At the PBE0-D3(BJ) on r²SCAN+rVV10 geometries level, the reaction Ga-O + H2S → Ga-SH + H-O of one molecule with one Ga-O bond in amorphous-phase Ga2O3 (one representative site, d(Ga–O) = 1.85 Å, ∠Ga–O–Ga = 126°, attacked Ga bound to 5 O, leaving O to 2 Ga) (remark: the same calculation in r2SCAN+rVV10 missed its lab check on reaction energies; a learned potential made the glass; other bonds change too; the search is unsure in glasses with a metal; the attacked bond doesn't fully break) shows an overall reaction energy from the free gas molecule and guest-free glass to the product (negative if downhill) of 0.56 eV.
At the rev-vdW-DF2//r²SCAN+rVV10 level, the etch step (*Cl)(*O)(*OH)2AlCl2 → the surface without it + AlCl3(g) (AlCl3 leaving; once the site has reacted with 3 HCl) on clean a-Al2O3 surface (at the Al that starts bonded to O at 1.87, O at 1.94, O at 1.99, Cl at 2.25, Cl at 2.35 and Cl at 2.43 Å, whose 1.94 Å bond breaks, whose 1.87 Å bond breaks, whose 1.99 Å bond breaks, 1.11 nm² cell) (remark: not checked against measurements; it's only for a move to another site; one patch of a glass that a learned potential made) shows a ΔE_rxn to the adsorbed (pre-desorption) products of 0.20 eV.
According to optB88-vdW//rev-vdW-DF2, the reaction Hf(cyclo[CCHCHCHCH])Cl3* → HfCl3* + cyclo[CCHCHCHCH]* on Hf/N-terminated HfN(100) (remark: this method puts whole depositions too far uphill) has a ΔE_r (each adsorbed species calculated separately) of 1.47 eV.
At the RPBE//rev-vdW-DF2 level, the fragmentation of adsorbed Ti(CH3)Cl3 into TiCl3 and CH3 adspecies on Al-terminated Al3Ti(110) (remark: this method puts whole depositions too far uphill) shows a ΔE_r (each adsorbed species calculated separately) of 0.13 eV.
At the RPBE//rev-vdW-DF2 level, the reaction C2* → 2 C* on Si-terminated HfSi(210) (axes b < c < a) (remark: not checked against measurements; the surface itself rearranges) shows a ΔE_r (each adsorbed species calculated separately) of 1.08 eV.
At the r²SCAN+rVV10//rev-vdW-DF2 level, the dissociation step SiH3CH3(a) → CH3(a) + SiH3(a) on the Si-terminated TaSi2(10-12) slab with extra Si preadsorbed at an areal density of 11.8 nm⁻² (lateral cell area: 1.53 nm²) (remark: not checked against measurements) shows a ΔE_r (each adsorbed species calculated separately) of -1.38 eV.
At the r²SCAN+rVV10//rev-vdW-DF2 level, the reaction Ta(CH3O)5(NH3)* → Ta(CH3O)5(NH2)* + H* on N-terminated ε-TaN(10-11) (remark: this method puts whole depositions too far uphill) shows a ΔE_r (each adsorbed species calculated separately) of -0.60 eV.
At the optB88-vdW//rev-vdW-DF2 level, the elementary step RuO4* → RuO3* + O* at the Al/Ru-terminated (110) surface of RuAl (remark: this method puts whole depositions too far uphill) shows a ΔE_r (each adsorbed species calculated separately) of 0.01 eV.
According to rev-vdW-DF2//r²SCAN+rVV10, the reaction Si2H6(g) → SiH3* + SiH3* (dissociative adsorption; SiH3 goes to the In atom and SiH3 to the As atom) at a threefold atom at the trench's edge and the dimer atom that it bears (bare In and bare As) on clean InAs(001)-β2(2×4) (lateral cell area of 2.96 nm²) (remark: not checked against measurements; the path's product lies well above the lowest) has a reaction energy relative to the separated reactants of 0.21 eV.
According to optB88-vdW//rev-vdW-DF2, the elementary step SiHF2* + * → SiF2* + H* on Ir(100) (remark: not checked against measurements) has a ΔE_r (each adsorbed species calculated separately) of -1.16 eV.
According to r²SCAN+rVV10, the reaction SiH2Cl2 → SiH2Cl* + Cl* (dissociative adsorption) on bare Ta(110) (1.23 nm² cell) (remark: not checked against measurements; other bonds change too) has a reaction energy relative to the separated reactants of -6.51 eV.
At the r²SCAN+rVV10 level, the etch step *PH2 + *PH → *P + PH3(g) (PH3 forming from PH2 and a neighbouring PH; once the site has reacted with 3 HCl) on clean InP(110) (A = 1.47 nm² per surface cell) (remark: not checked against measurements; other bonds change too; the initial surface may have a lower form; the reference surface relaxed to a lower form) shows a reaction energy to separated products at the most favorable site found of 1.00 eV.
According to HSE06-D3(BJ)//r²SCAN+rVV10, the reaction OH* + H* → O* + H2(g) (elimination from an adsorbed fragment; the group's H leaves with the other site's H) at two neighbouring top atoms (In-OH and In-H) on H/InN(0001), with the reaction site excluded from the H coverage (θ_H = 0.75 ML, cell area 1.30 nm²) (remark: not checked against measurements; the surface rearranged as it relaxed) has a reaction energy to the separated products of 1.25 eV, a reaction energy with products still adsorbed of 1.10 eV and an energy cost of desorbing the gaseous product from the surface of 0.15 eV.
According to optB88-vdW//rev-vdW-DF2, the reaction Ti(CH3CH(CH3)O)2* + H* → Ti(CH3CH(CH3)O)* + CH3CH(CH3)OH* on Si/Ti-terminated C54-TiSi2(131) (axes a < b < c) (remark: this method puts whole depositions too far uphill) has a ΔE_r (each adsorbed species calculated separately) of 1.78 eV.
At the rev-vdW-DF2//r²SCAN+rVV10 level, the etch step (*Si)2(*SiF)SiF → the surface without it + SiF2(g) (SiF2 leaving, with its neighbour's F; doped with As; As in place of a subsurface Si, two bonds from the site) on silicon (100) surface in the 2×1 reconstruction with one fluorine atom at each end of every dimer (1.18 nm² slab model) (remark: r2SCAN+rVV10 missed its lab check on desorption; a state is metallic, and so sensitive to the k-mesh; for the first to leave a perfect terrace; for very heavy doping, and the dopant's effect is uncertain by about 0.1 eV) shows a ΔE_rxn (to separated products) of 3.62 eV.
According to rev-vdW-DF2//r²SCAN+rVV10, the etch step (*NH)(*O)SiF2 + HF(g) + H2O(g) → (*NH)SiF3 + *OH + H2O(g) (HF breaking the Si-O back bond, with H2O as the proton's relay; once the site has reacted with 1 HF) on a-Si2N2O slab carrying 1.7 NH2, 3.4 OH and 3.4 NH per nm² of surface (at the Si coordinated before reaction to two F (1.58, 1.60 Å), one O (1.62 Å) and one N (1.68 Å), the 1.62 Å bond breaking, 1.18 nm² cell) (remark: not checked against measurements; its edge-sharing tetrahedra may be unusually reactive; one patch of a glass that a learned potential made; one site of one small amorphous model; the surface is metastable, as it has a lower form) has a relative energy of the separated products (separated reactants = 0) of -0.34 eV and an energy of the adsorbed products relative to the separated reactants of -0.80 eV.